Calculated properties

Be2Al3BO8 (space group P21/m)
functional: r²SCAN
net magnetization: 0.00 μB per atom

Zn2InN (space group R-3m)
functional: r²SCAN
net magnetization: 0.00 μB per atom

SrLa (space group P-3)
functional: r²SCAN
net magnetization: 0.02 μB per atom

lanthanum molybdenum oxide La3MoO6 (space group P21/c)
functional: r²SCAN
net magnetization: 0.00 μB per atom

Rb3Y2(AsO4)3 (space group R-3c)
functional: r²SCAN
net magnetization: 0.00 μB per atom

barium manganese selenide BaMnSe2 (space group Pnma)
functional: r²SCAN
net magnetization: 0.00 μB per atom

yttrium tantalum oxide Y2TaO5 (space group Immm)
functional: r²SCAN
net magnetization: 0.00 μB per atom

MgNiFeSnSe4 (space group Pmm2)
functional: r²SCAN+rVV10
remark: the magnetic order is undecided
net magnetization: 0.04 μB per atom

CoBTe3 (space group C2/m)
functional: r²SCAN+rVV10
net magnetization: 0.11 μB per atom

lead rhodium oxide PbRhO3 (space group Pnma)
functional: GGA-PBEsol
net magnetization: 0.00 μB per atom

magnesium manganese scandium oxide MgMnScO4 (space group P212121)
functional: r²SCAN+U
remark: the magnetic order is undecided
net magnetization: 0.57 μB per atom

CoPtGa2O6 (space group Ibca)
functional: r²SCAN+U
net magnetization: 0.00 μB per atom

YAl3N4 (space group I-42m)
functional: r²SCAN
net magnetization: 0.00 μB per atom

calcium silver hafnium oxide CaAg2HfO4 (space group P2)
functional: r²SCAN
net magnetization: 0.00 μB per atom

tungsten molybdenum nitride WMo2N3 (space group P63/mcm)
functional: r²SCAN
net magnetization: 0.00 μB per atom

Ta-Ni-Sn compound TaNiSn (space group F-43m)
functional: r²SCAN
net magnetization: 0.00 μB per atom

BaKr2F6 (space group C2/m)
functional: r²SCAN
net magnetization: 0.00 μB per atom

strontium ruthenium silicide SrRu2Si (space group Pnma)
functional: r²SCAN
net magnetization: 0.00 μB per atom

magnesium rhodium antimonide Mg3Rh2Sb4 (space group Cc)
functional: r²SCAN+rVV10
net magnetization: 0.00 μB per atom

barium nickel carbide BaNiC2 (space group P4/mmm)
functional: GGA-PBEsol
net magnetization: 0.00 μB per atom

NiAl2 (space group P-62m)
functional: r²SCAN
net magnetization: 0.00 μB per atom

SiAsSe (space group P2/m)
functional: r²SCAN+rVV10
net magnetization: 0.00 μB per atom

sodium tin arsenide NaSn2As2 (space group R-3m)
functional: rev-vdW-DF2
net magnetization: 0.00 μB per atom

Ta2MoO7 (space group C2/c)
functional: r²SCAN+U
remark: the magnetic order is undecided
net magnetization: 0.20 μB per atom